First-principles data

β-silicon nitride in P6_3/m, hydrogen-silicon pair (H_i–Si_N), charge +1, spin 1/2, on the N site with 3 Si at a mean 1.74 Å, about Cs symmetry, nucleus: N with 3 Si at 1.68 to 1.73 Å, 3.12 Å from the atom with the most spin / DD-PBE0 on HSE06 geometries (remark: this charge is never the stable one) / ¹⁴N Fermi contact hyperfine constant: 14.9 MHz / nitrogen-14 anisotropic hyperfine parameter (A∥ − a)/2: 2.14 MHz / ¹⁴N nuclear quadrupole coupling constant: -2.01 MHz / spin density integrated over the atom's Voronoi cell: 0.047 electrons
gallium nitride, substitutional lithium on the gallium site, charge +1, spin 3/2, about Cs symmetry, nucleus: N with 3 Ga at 1.91 to 1.92 Å and 1 Li at 1.95 Å, 3.35 Å from the atom with the most spin / PBEsol on HSE06 geometries (remark: a lower, rearranged state exists; the ground state is unsure) / ¹⁴N Fermi contact hyperfine constant: 2.02 MHz / nitrogen-14 anisotropic hyperfine parameter (A∥ − a)/2: 1.96 MHz / ¹⁴N nuclear quadrupole coupling constant: -0.92 MHz / spin density integrated over the atom's Voronoi cell: 0.178 electrons
aluminum nitride, substitutional boron on the aluminum site, charge +1, spin 1/2, about Cs symmetry, nucleus: N with 1 B at 1.53 Å and 3 Al at 1.96 to 1.98 Å, 3.21 Å from the atom with the most spin, mean of 2 alike / HSE06 / ¹⁴N Fermi contact hyperfine constant: 1.04 MHz / nitrogen-14 anisotropic hyperfine parameter (A∥ − a)/2: 0.98 MHz / ¹⁴N nuclear quadrupole coupling constant: -1.27 MHz / η_Q: 0.79 / spin density integrated over the atom's Voronoi cell: 0.015 electrons / s contribution to the site's PAW-sphere spin magnetisation: 0.001 electrons